Computed values

At the r²SCAN+rVV10 level, the (10-10) surface of AlN, capped with one OH per top-layer Al and one H per top-layer N, in which 4.3 OH per nm² have been replaced by Br (surface area of 0.93 nm² per cell) (remark: from a provisional projection; the starting surface has a lower form) shows an ICOHP(Br-Al), mean for added Br bonded to 1 Al of -6.59 eV and a mean ICOBI per Br–Al bond, added Br with 1 Al neighbours of 0.86.